{"formula": "w-InN", "case": "In-site Mo, charge state +3, free-carrier scattering neglected, defect concentration 1 × 10²⁰ cm⁻³, directionally averaged", "xc": "r²SCAN + T-matrix and Boltzmann transport", "remark": "this method missed its lab check on dopants that give free carriers; the change in the bonds probably reaches beyond the atoms calculated", "lattice thermal conductivity at room temperature with defect scattering from the mass difference only [W/m-K]": 109}
{"formula": "rutile SnO2", "sg": "P42/mnm", "case": "Ga on Sn's site, charge +1, no free-carrier scattering, averaged over directions", "xc": "PBEsol (partly with r²SCAN force constants) + T-matrix and Boltzmann transport", "remark": "the same calculation in r2SCAN missed its lab check on dopants that give free carriers; the defect's scattering is probably a little low", "phononic thermal conductivity at room temperature with 1 × 10¹⁷ defects per cubic centimeter [W/m-K]": 38.3, "κ_lat(300 K) at a defect concentration of 1×10¹⁸ cm⁻³ [W/m-K]": 38.1, "lattice thermal conductivity at room temperature for a defect concentration of 1 × 10¹⁹ cm⁻³ [W/m-K]": 36.1, "lattice thermal conductivity (LTC) with 1 × 10^20 defects/cm^3 at room temperature [W/m-K]": 25.9, "phononic thermal conductivity at room temperature with 1 × 10²¹ defects per cubic centimetre [W/m-K]": 11.2}
{"formula": "wurtzite AlN", "case": "Mg in an interstitial position, neutral defects, 1 × 10²⁰ cm⁻³, directionally averaged", "xc": "HSE06 (partly with r²SCAN force constants) + T-matrix and Boltzmann transport", "remark": "the same calculation in r2SCAN missed its lab check", "kL (T = 300 K, boundary scattering length 20 nm) [W/m-K]": 23.0, "kL (T = 300 K, boundary scattering length 100 nm) [W/m-K]": 41.2, "kL (T = 300 K, boundary scattering length 1000 nm) [W/m-K]": 67.6}
{"formula": "beta-Si3N4", "sg": "P63/m", "case": "H on N's site, 2c (on the threefold axis) N site, charge -2, H relaxed off the site, like an interstitial beside a vacancy, no free-carrier scattering, 1e20 defects/cm³, averaged over directions", "xc": "r²SCAN + T-matrix and Boltzmann transport", "remark": "this method missed its lab check on dopants that give free carriers; this method makes the pure crystal's conductivity far too high", "lattice thermal conductivity at room temperature with defect scattering from the mass difference only [W/m-K]": 192}